Calculated properties

With PBEsol, we obtain for an isolated H adatom on Rh(111) (remark: not checked against measurements) an adsorption energy relative to the free atom (negative = bound) of -3.050 eV.
With r2SCAN+rVV10, we obtain for an Y adatom on suspended graphene with a V_4 vacancy (a C atom plus its three nearest neighbours) (where it lands) a Bader charge on the Y atom of 1.50 e, a Hirshfeld magnetic moment of Y of 0.81 Bohr magnetons, a total spin moment M_tot of 1 Bohr magnetons and a shortest Y-C distance of 2.56 Å.
With DD-r2SCAN, we obtain for the C_O-N_O associate in monoclinic HfO₂ in P2₁/c, no. 14 (in its lowest form at each charge) (remark: not checked against measurements) a relaxation volume in charge state +3 with the Fermi level at the valence band maximum of 2.9 Å^3, a relaxation volume of the defect with charge +3, electron chemical potential at the CBM of 6.6 Å^3, a sensitivity of the defect formation energy to biaxial tensile strain in the (001) plane, charge state +3, electron chemical potential at the VBM of -82 meV/% and a rate of change of formation energy with axial tensile strain, stress applied along [100] only, charge +3, electron chemical potential at the valence band maximum of 49 meV/%.
Calculations on the reaction IrCp(CO)2* → IrCp(CO)* + CO* on Ir(211) with r2SCAN+rVV10//rev-vdW-DF2 (remark: this method puts whole depositions too far uphill; a pose with a barely broken bond is lower) yield a ΔE_rxn (species adsorbed separately) of -0.86 eV.
Calculations on gaseous TaCl5(CO)⁻ (doublet, anion of: carbonylpentachlorotantalum) with ωB97X-D3(BJ) yield a θ_max(Cl–Ta–Cl) of 180 deg.
With r2SCAN-D4//ωB97X-D3(BJ), we obtain for the gas-phase dissociation MoCp2H → MoCp2 + H (remark: not checked against measurements) a D_0 of 2.67 eV.
With r2SCAN+rVV10, we obtain for HNEtMe adsorbed on fluorinated α-Al2O3(0001), with 15.3 bridging F per nm² (coverage 0.73 per nm², intact) a Bader net charge on the adsorbed molecule or its fragments of 0.03 e and an adsorption-induced change in vacuum level, ΔE_vac of -0.31 eV.
Calculations on substitutional P on the C site at the (3,1) single Shockley stacking fault on the (0001) plane in SiC in P6₃mc, no. 186 (4H polytype, Zhdanov numbers counted towards the Si face, charge +1, relative to its cubic site in the bulk on the polar fault's lower-energy side) with HSE06 on r2SCAN geometries (VASP) (remark: not checked against measurements; uncertain by about 0.005 eV from the potential step across the fault) yield a relative energy of the site with local cubic stacking 0.9 Å from the fault midplane on the cation-face side of 0.102 eV and a site energy E_site in cubic (ABC) stacking at a distance of 1.6 Å from the central plane of the fault in the anion-face direction of 0.010 eV.
With r2SCAN+rVV10, we obtain for vacancy-compensated Dy-doped HfO₂ (monoclinic, P21/c) with 12.5% Dy on cation sites and 3.12% vacancies on O sites (stress-free, one quasi-random Hf28Dy4O62 cell) a mass per unit volume of 9.842 g/cm^3 and an ω_eff of the polar phonons of 334 cm^-1.
Calculations on an O atom (neighbours Zn at 2.00 Å (which has 4 O), Zn at 2.07 Å (4 O), In at 2.09 Å (5 O), In at 2.19 Å (6 O); 3.06 Å from the defect) at an O vacancy (charge +1; the missing O was bonded to 1 In, 1 Ga and 1 Zn; nearest metals In at 1.9 Å, Zn at 2.2 Å, Ga at 2.8 Å, Zn at 3.1 Å and Zn at 3.3 Å) in amorphous 1:1:4 indium-gallium-zinc oxide with HSE06 on r2SCAN geometries (remark: not checked against measurements; a learned potential made the glass; it may ionize in a larger cell; this form is never the stable one in HSE06) yield a Fermi contact coupling A_iso of ¹⁷O of -68.1 MHz, a ¹⁷O hyperfine coupling A_xx (smallest-magnitude principal value) of -58.2 MHz, an intermediate-magnitude principal value of the ¹⁷O hyperfine tensor of -58.5 MHz and a ¹⁷O hyperfine principal value (largest in magnitude) of -87.6 MHz.
Calculations on a pair of neutral Be and Tc atoms in vacuum (lowest electronic state found, spin-unrestricted) with scalar-relativistic r2SCAN yield a number of excess majority-spin electrons at a distance of 1.6 Å of 3.
Calculations on an O atom (bonded to 3 Ga; 3.95 Å from the defect) at interstitial H (charge -1; as a hydroxyl; nearest metals Ga at 2.3 Å, Ga at 2.4 Å, Ga at 2.5 Å, In at 2.5 Å and In at 2.8 Å) in amorphous In-Ga-Zn oxide (In:Ga:Zn = 2:3:1) with r2SCAN (remark: not checked against measurements; a learned potential made the glass; it may ionize in a larger cell; metals trap two of the electrons, and in HSE06 such forms are almost never as stable as charge +1; without the cell's charged background, about 0.2 eV higher per unit of positive charge; with the core hole its sign may differ) yield an O 1s XPS binding energy shift (initial-state approximation) referenced to the mean of all O sites in the defect-free film of -0.53 eV and a ΔE_B(O 1s, initial state) with respect to the same site in the defect-free cell of 0.20 eV.
Calculations on Mn_Mg in periclase (MgO) (in its lowest form at each charge) with r2SCAN (remark: not checked against measurements) yield a transition level ε(+1/0) measured from the VBM of 2.23 eV, a pressure coefficient of ε(+1/0) − E_V of 17 meV/GPa and a pressure derivative of the (+1/0) level depth below the conduction-band minimum of 44 meV/GPa.
With PBEsol ΔSCF on r2SCAN+rVV10 geometries, we obtain for a surface O atom (bonded to 3 Mo, and to Mo of the adsorbate; 0.1 Å above the adsorbate-free surface's top heavy atom; one of 2 alike) beside reacted MoCl5 (split into Cl4Mo (on Mo and O) and Cl (on Mo)) on Mo(110), with half a layer of O in threefold hollows (2×1) (coverage 0.89 per nm²) (remark: its lab check passed, but had no case like this; other products may be lower) an O 1s core-electron binding energy (CEBE) from E_F on a scale anchored to one measured line of 530.95 eV.
With PBEsol, we obtain for complex of one Li atom on an Al site and one Al vacancy in Al₃Li in Pm3̄m, no. 221 (remark: the same calculation in r2SCAN missed its lab check on diffusion in compounds) a migration barrier of 0.69 eV and an activation enthalpy of diffusion, ΔH_f + ΔH_m, at stoichiometry and 300 °C of 1.84 eV.
With a collision-limit estimate on ωB97M(2)//PBE0-D3(BJ), we obtain for the gas-phase reaction TiCl3(NEt2) → TiCl3 + NEt2 (remark: not checked against measurements) a maximum possible log10 k∞ at 200 °C, k∞ in s⁻¹ of -15.7, a maximum possible log10 k∞ at 300 °C, k∞ in s⁻¹ of -9.6 and a maximum possible log10 k∞ at 400 °C, k∞ in s⁻¹ of -5.3.